Calculated properties

crystal	symmetry	system	method	E_vac − E_F [eV]
AuPd2InSn2	P-3m1	(11-20) surface, 6.8 Å film	PBEsol	4.47
niobium sulfide Nb₃S₄	P3̄m1, trigonal	ultrathin sheet, number of layers: 1	LDA	5.92